Task: estimate the ωB97M-V//ωB97X-D3(BJ) result for gaseous W(CO)4(NH3) (name: amminetetracarbonyltungsten).
Answer: W 5d character of the orbital vacated on vertical ionization 57 %, O 2p character of the orbital vacated on vertical ionization 23 %, C 2p character of the orbital vacated on vertical ionization 14 % and RMS radius of the vertically ionized orbital 1.8 angstrom